Within one-shot HSE06 on r2SCAN+rVV10 orbitals and geometries, a free-standing (001) slab of monoclinic (P21/c) HfO2 with 4 cation layers (exchange of one O for 2 F on both faces, 2 per face per 26 Å² cell) (remark: not checked against measurements; the k-mesh can miss a band edge) is found to have an ionisation energy (mean of both faces) of 10.45 eV, an electron affinity (mean of both faces) of 4.37 eV and a computed band gap (counting any surface states) of 6.07 eV.

Within r2SCAN+rVV10, a free-standing (010) slab of monoclinic (P21/c) Hf0.5Zr0.5O2 with 6 cation layers (alternating Hf/Zr planes, under +3% in-plane biaxial strain, no adsorbates) (remark: the same calculation in HSE06 missed its lab check; the k-mesh can miss a band edge) is found to have an ionisation energy (from the bulk band edge, face with the higher vacuum level) of 8.22 eV and an ionisation energy (from the bulk band edge, face with the lower vacuum level) of 8.14 eV.

Within one-shot HSE06 on r2SCAN+rVV10 orbitals and geometries, a free-standing (011) film of 8 cation layers cut from polar orthorhombic (Pca21) ZrO2 (polar axis c, with 3 × (O added as a peroxide) on each face per 38 Å² cell) (remark: not checked against measurements; the k-mesh can miss a band edge) is found to have an ionisation energy (polarization's positive face) of 7.78 eV, an ionisation energy (polarization's negative face) of 8.60 eV, an electron affinity (polarization's positive face) of 3.48 eV, an electron affinity (polarization's negative face) of 4.30 eV and a computed band gap (counting any surface states) of 4.30 eV.